{"formula": "amorphous SiO2 surface bearing 4.1 OH groups per nm²", "case": "reaction [CH3O3S]* + Ru(tmm)(CO)3 → [CH3O3S]Ru(tmm)(CO)2* + CO (Ru(tmm)(CO)3 = tricarbonyl(trimethylenemethane)ruthenium) at a full inhibitor layer of methanesulfonic acid (bound by MeSO3H + OH* → CH3SO3* + H2O; 3.4 per nm²), less one molecule per cell,, 1.45 nm² surface unit cell", "xc": "HSE06-D3(BJ)//r2SCAN+rVV10", "remark": "not checked against measurements; an unconfirmed saddle; one patch of a glass that a learned potential made; the slab has a lower form", "transition-state energy (relative to the separated reactants) [eV]": 1.17, "activation barrier (from the adsorbed state) [eV]": 2.06}
{"formula": "bare Ru(0001) surface", "case": "reaction TiBr4 → TiBr3* + Br*, 1.01 nm² surface unit cell", "xc": "optB88-vdW//r2SCAN+rVV10", "remark": "r2SCAN+rVV10 missed its lab check on barriers; a higher saddle may lie on the way; other bonds change too", "transition-state energy (relative to the separated reactants) [eV]": -3.59}
{"formula": "amorphous Al2O3 with 7.2 OH per nm²", "case": "reaction [C8H17S]* + Mo(CO)6 → [C8H17S]Mo(CO)5* + CO at a full inhibitor layer of 1-octanethiol (bound by OctSH + OH* → C8H17S* + H2O; 4.5 per nm²), less one molecule per cell,, 1.11 nm² cell", "xc": "r2SCAN+rVV10", "remark": "not checked against measurements; an unconfirmed saddle; one patch of a glass that a learned potential made; the slab has a lower form", "transition-state energy (relative to the separated reactants) [eV]": 1.99, "activation barrier (from the adsorbed state) [eV]": 2.47}